Simulation summary

| Compound | Symmetry | Functional | Average volume per atom [Å^3/atom] |
|---|---|---|---|
| Pd₅Te₂ | C2/m | DFT (r2SCAN) | 17.5 |
| ordered Ga₀.₅Al₀.₅GeSi₂Te | R3m | r2SCAN+rVV10 | 24.5 |